{"compound": "3C-SiC(100)/Mo3S4 interface", "method": "r2SCAN with HSE06 band edges", "remark": "this method failed its lab check", "φBn [eV]": -0.13, "φBp [eV]": 2.35}
{"compound": "β-Al0.25In0.25Ga1.5O3/β-Al0.25Ga1.75O3 on β-Al0.25Ga1.75O3(001)", "method": "a dielectric-dependent hybrid + SOC", "ΔEc (β-Al0.25Ga1.75O3 relative to β-Al0.25In0.25Ga1.5O3) [eV]": 0.216, "calculated band gap of β-Al0.25In0.25Ga1.5O3 [eV]": 5.082, "calculated band gap of β-Al0.25Ga1.75O3 [eV]": 5.297}
{"compound": "ZrO2-ended BaZrO3(001)/Ba(110) interface", "method": "r2SCAN+rVV10", "interfacial separation [Å]": 2.00}
{"compound": "orthorhombic Sc2Te3(001)/cubic InP(110)", "method": "r2SCAN+rVV10", "interfacial work of separation [J m⁻²]": 1.00, "smallest cross-interface atomic separation [Å]": 2.78, "potential step due to the interface dipole [eV]": -0.02}
{"compound": "GaSb/In0.625Al0.375As0.5625Sb0.4375 on GaSb(001)", "method": "HSE06 + SOC", "ΔEc (In0.625Al0.375As0.5625Sb0.4375 relative to GaSb) [eV]": -0.249, "ΔEv (GaSb relative to In0.625Al0.375As0.5625Sb0.4375) [eV]": 0.425, "calculated band gap of GaSb [eV]": 0.589, "calculated band gap of In0.625Al0.375As0.5625Sb0.4375 [eV]": 0.764}
{"compound": "P4/mmm NbRu(101) on P-3m1 HfS2(0001)", "method": "r2SCAN+rVV10", "remark": "this method failed a lab check: work of separation", "interfacial work of separation [J m⁻²]": 1.66}
{"compound": "F-43m AlSb(110) on Ia-3 Y2O3(110)", "method": "r2SCAN+rVV10 with HSE06 band edges", "ΔEv (AlSb relative to Y2O3) [eV]": 3.06, "ΔEc (AlSb relative to Y2O3) [eV]": -1.07}
{"compound": "InGaAs2(001)/WIr interface", "method": "r2SCAN with HSE06 band edges", "remark": "this method failed its lab check", "φBn [eV]": 0.15, "φBp [eV]": 0.37}
{"compound": "cubic TiC(100)/orthorhombic SiSe2(010)", "method": "r2SCAN+rVV10", "smallest cross-interface atomic separation [Å]": 2.98, "potential step due to the interface dipole [eV]": 0.55}
{"compound": "face-centered cubic Pb(110) on top of orthorhombic ZnSiN2(010)", "method": "r2SCAN+rVV10 with HSE06 band edges", "remark": "this method failed a lab check: a barrier's change between two metals on one substrate", "φBn [eV]": 2.42, "φBp [eV]": 2.46}
{"compound": "La2SiO5(100)/Ir(111) interface", "method": "r2SCAN+rVV10", "remark": "this method failed a lab check: a work of adhesion's change between two substrates", "interfacial work of separation [J m⁻²]": 1.05, "work of adhesion (lesser of the work of separation and twice the metal surface energy) [J m⁻²]": 1.05, "angle of contact [deg]": 130}
{"compound": "pyrochlore Bi2Ru2O7(111)/rhombohedral Bi2Te2Se(0001)", "method": "r2SCAN+rVV10", "remark": "this method failed a lab check: work of separation", "interfacial work of separation [J m⁻²]": 0.46}
{"compound": "titanium containing dissolved rhodium at 800 kelvin", "method": "r²SCAN", "free energy of solute segregation to grain boundaries [eV]": -0.628, "minimum segregation energy [eV]": -0.770, "volume increase per atom of solute in solid solution [Å³]": -4.959}
{"compound": "cubic Si(110)/tetragonal AlInP2(112) [zincblende (110)] heterointerface, coincidence cell 2", "method": "r2SCAN+rVV10 with dielectric-dependent hybrid r2SCAN band edges", "remark": "not checked against measurements", "ΔEv (Si relative to AlInP2) [eV]": 0.52, "ΔEc (Si relative to AlInP2) [eV]": -0.74}
{"compound": "V-ended V2AlC(0001)/K(110) interface", "method": "r2SCAN+rVV10", "interfacial work of separation [J m⁻²]": 1.22, "work of adhesion (lesser of the work of separation and twice the metal surface energy) [J m⁻²]": 0.26, "angle of contact [deg]": 0, "interfacial separation [Å]": 3.12}
{"compound": "largely disordered SrW on top of a-HfO2, with 4.5 O/nm² at the interface", "method": "r2SCAN with HSE06 band edges", "remark": "a learned potential made the glass; doubtful", "φBp [eV]": 4.576}